[DFT (r2SCAN)] CoMoGe, (001) thin film, about 14 Å thick (on the ordered crystal's own axes) (remark: doubtful: the cells may be in different spin or electronic states, so their differences needn't come from the stated change): DOS within ~0.2 eV of EF = 0.858 states/eV per atom
[DFT (LDA)] InRhU (10-10) [P-62m, no. 189], 18.5 Å film: DOS within ~0.2 eV of EF = 2.393 states/eV per atom, degree of spin polarisation around EF = 62.98 %, highest spin magnetic moment among all atomic sites = 1.919 μ_B
[vdW-DF3-opt2] Sn4Au3 (100) [C2/m, no. 12], 7.5 Å film: DOS within ~0.2 eV of EF = 0.520 states/eV per atom
[hybrid DFT (HSE06)] Hf2NiC [Cmcm], (110) surface, 6.5 Å film: DOS within ~0.2 eV of EF = 0.359 states/eV per atom
[DFT-PBEsol] ZnNb4Ti4 [I4/mmm, no. 139]: DOS within ~0.2 eV of EF = 1.203 states/eV per atom, GH = 49.80 GPa, E_VRH = 134.0 GPa, stiffness matrix element C11 = 208.3 GPa, stiffness matrix element C12 = 104.8 GPa, stiffness matrix element C13 = 118.8 GPa
[DFT-PBEsol] CuBaO2 (10-10) [P3_121, no. 152], 16.3 Å film: DOS within ~0.2 eV of EF = 0.586 states/eV per atom
[DFT (r2SCAN)] SnAu2Y2 (100) [P4_2/mnm, no. 136], 11.7 Å film (remark: doubtful): DOS within ~0.2 eV of EF = 0.573 states/eV per atom
[r2SCAN+D3(BJ)-ATM] Zn3ZrSc (001) [Cmcm, no. 63], 8.5 Å film: DOS within ~0.2 eV of EF = 1.262 states/eV per atom
[DFT-PBEsol] Al3NiCo3 [R3m, no. 160]: DOS within ~0.2 eV of EF = 0.973 states/eV per atom, degree of spin polarisation around EF = -41.87 %, highest spin magnetic moment among all atomic sites = 1.292 μ_B
[WC+SOC] HfTe [P-6m2]: DOS within ~0.2 eV of EF = 0.131 states/eV per atom
[hybrid DFT (HSE06)] FePt2, (10-10) film, about 13 Å thick, with Ru for the outermost Fe: DOS within ~0.2 eV of EF = 0.442 states/eV per atom, degree of spin polarisation around EF = -29.66 %, highest spin magnetic moment among all atomic sites = 3.681 μ_B
[OFR2] BaPt2Al2 [I4/mmm]: DOS within ~0.2 eV of EF = 0.440 states/eV per atom